First-principles data

[harmonic transition-state theory on optB88-vdW//rev-vdW-DF2] reaction MoCp(CO)2(NO)* → MoCp(CO)(NO)* + CO* on Mo(321) precovered with 1.8 (Cp) per nm², 1.67 nm² of surface per periodic cell (remark: the same calculation in rev-vdW-DF2 missed its lab check on clean surfaces' barriers; may be too fast, as any rise to the separated fragments isn't counted): decadic logarithm of the reactive sticking coefficient at 300 °C in the absence of blocking by the layer = 0.0
[harmonic transition-state theory on rev-vdW-DF2] reaction Ru(C6H6)(chd)* → Ru(cyclo[CH2CHCHCHCHCH])(C6H6)* + H* on Ru(0001) precovered with 10.1 H per nm², 1.59 nm² cell, chd: 1,3-cyclohexadiene (remark: this method missed its lab check on clean surfaces' barriers; the search may have missed a lower arrangement of the layer; any barrier to entering the layer is left out; may be too fast, as any rise to the separated fragments isn't counted): decadic logarithm of the reactive sticking coefficient at 300 °C in the absence of blocking by the layer = -1.6
[harmonic transition-state theory on RPBE//rev-vdW-DF2] reaction Cu(P(CH3)3)(acac)* → Cu(CH3C(O)CHC(CH2)O)(P(CH3)3)* + H* on Al-terminated θ-CuAl2(001), acac: acetylacetonate (remark: a reactant or product has no intact minimum): log10 of the reactive sticking coefficient at 300 °C = -6.0
[harmonic transition-state theory on rev-vdW-DF2] surface reaction SiH3N(CH3)2_ad → SiH2N(CH3)2_ad + H_ad on Si-terminated MoSi2(112) (tetragonal phase) in the presence of 12.1 coadsorbed O per nm², 1.24 nm² of surface per periodic cell (remark: this method missed its lab check on clean surfaces' barriers; the layer has a lower arrangement that the search missed; the surface itself rearranges; may include a further rebuilding of the surface; any barrier to entering the layer is left out; may be too fast, as any rise to the separated fragments isn't counted): decadic logarithm of the reactive sticking coefficient at 300 °C in the absence of blocking by the layer = -5.1
[harmonic transition-state theory on RPBE//rev-vdW-DF2] the reaction Ni(iPr-amd)2* → Ni(CH3CH(CH2)NC(CH3)NCH(CH3)CH3)(iPr-amd)* + H* on Al/Ni-terminated NiAl(110) precovered with 21.9 Ni per nm², 1.64 nm² cell, iPr-amd: N,N'-diisopropylacetamidinate (remark: the barrier may be far too high, as the path may not begin at the reactant's lowest pose; may be too fast, as any rise to the separated fragments isn't counted): log10 of the reactive sticking coefficient at 300 °C = -15.3
[harmonic transition-state theory on rev-vdW-DF2] the reaction N2H4* → NH2NH* + H* on Rh(111) precovered with 1.9 acac per nm², 1.57 nm² cell, acac: acetylacetonate (remark: this method missed its lab check on clean surfaces' barriers; the barrier may be too high, as the path starts above the reactants' lowest state; any barrier to entering the layer is left out): decadic logarithm of the reactive sticking coefficient at 300 °C in the absence of blocking by the layer = 0.0
[harmonic transition-state theory on rev-vdW-DF2] surface reaction NH3* → NH2* + H* over Ir(111) in the presence of 1.9 adsorbed acac groups per nm², 1.61 nm² cell, acac: acetylacetonate (remark: this method missed its lab check on clean surfaces' barriers; any barrier to entering the layer is left out): decadic logarithm of the reactive sticking coefficient at 300 °C in the absence of blocking by the layer = -1.8